DFT results

substitutional Pd on the Ti site in amorphous Ti38B25N37, mean over sites | r2SCAN meta-GGA (remark: a learned potential made the glass) | Bader charge of Pd: -0.11 e | Bader volume of Pd: 17.4 Å³ | magnetic moment of Pd: 0 μB | distance from Pd to its nearest atom: 2.09 Å
nitrided SiO2 on Si(001), regular Si-Si bond with added S (charge 0; 0.9 Å into the Si from the interface; nearest its centre are S at 0.8 Å, Si at 1.8 Å and Si at 1.8 Å) in a stack | PBEsol on HSE06 geometries (remark: atoms' shifts narrowly missed their lab check; one small model of the interface) | initial-state N 1s binding-energy shift caused by the defect (one atom 4.2 Å from the defect's centre): 0.00 eV | initial-state O 1s binding-energy shift caused by the defect (one atom 4.3 Å from the defect's centre): 0.01 eV
aqueous conversion of [Sn(C2H9N2)(OH)(H2O)3]²⁺ (roughly square pyramidal, singlet, ligand bound by 1 amine N, protonated at amine N) to [Sn(C2H8N2)(H2O)2]²⁺ (seesaw, singlet, ligand bound by 2 amine N), balanced by liquid water; ligand, in any protonation state: ethylenediamine | PBE0-D3(BJ)/SMD//B3LYP-D4 with no outer waters (remark: not checked against measurements) | standard Gibbs energy change at 25 °C: -20.3 kJ/mol
wurtzite AlN (space group P63mc), O on N's site next to Sc on Al's site, charge -1, atom: O with 3 Al at 1.77 to 1.95 Å and 1 Sc at 2.08 Å, part of the defect | PBEsol ΔSCF on r2SCAN geometries (remark: such values missed their lab check) | core-level O 1s binding-energy shift (relative to O on N's site at charge +1): -2.83 eV
additional titanium atom in the amorphous Ti38B25N37 matrix, relaxed from the largest voids, mean over sites | r2SCAN meta-GGA (remark: a learned potential made the glass) | Bader charge of Ti (at rest): 1.58 e | Bader volume of Ti (at rest): 9.2 Å³ | magnetic moment of Ti (at rest): 0 μB | distance from Ti to its nearest atom (at rest): 2.02 Å
Ru (space group P63/mmc), ordered alloy with P on 1 of 16 Ru sites, neutral Ru15P cell of symmetry Pm, in tension along [0001], other stresses relaxed | RPBE (remark: the cell distorts with no load, and only one orientation of that was followed) | true tensile stress (at 1% tensile strain): 3.75 GPa | true tensile stress (at 2.5% tensile strain): 9.15 GPa | true tensile stress (at 5% tensile strain): 17.4 GPa | true tensile stress (at 7.5% tensile strain): 23.9 GPa | true tensile stress (at 8.8% tensile strain): 26.2 GPa | true tensile stress (at 10% tensile strain): 27.7 GPa
amorphous In-Ga-Zn-O (In:Ga:Zn = 3:2:1), O atom (bonded to 1 In, 1 Ga and 1 Zn; 2.61 Å from the defect) at an O vacancy (charge +2; the missing O was bonded to 1 In, 2 Ga and 1 Zn; nearest metals In at 2.3 Å, Zn at 2.4 Å, Ga at 2.6 Å, Ga at 2.7 Å and Ga at 3.1 Å) | r2SCAN meta-GGA (remark: such values missed their lab check; a learned potential made the glass) | quadrupole coupling C_Q of ¹⁷O: 2.74 MHz | field-gradient asymmetry η: 0.27
gas-phase oxidative addition of CH3CH2I to Cu(acac) to give Cu(C2H5)(acac)I, acac: acetylacetonate | transition-state theory with Eckart tunneling on PW6B95-D3(BJ)//ωB97X-D3(BJ) (remark: the same calculation in ωB97M-V missed its lab check on rates; overstated, as the saddle lies below the reactants; may be far slower at low pressure; backside and radical paths weren't searched) | log10 of the rate constant in cm³ molecule⁻¹ s⁻¹ (100 °C, high-pressure limit): -10.2 | log10 of the rate constant in cm³ molecule⁻¹ s⁻¹ (200 °C, high-pressure limit): -11.1 | log10 of the rate constant in cm³ molecule⁻¹ s⁻¹ (300 °C, high-pressure limit): -11.7 | log10 of the rate constant in cm³ molecule⁻¹ s⁻¹ (400 °C, high-pressure limit): -12.1